Cd2Zn4SeS5 (space group P1, triclinic); DFT-PBEsol; mean electron effective mass: 0.14 m_e